Calculated properties

rhombohedral WTaMg₂O₆ (space group R3, No. 146) was studied in r²SCAN+U, where its B0 equals 186 GPa.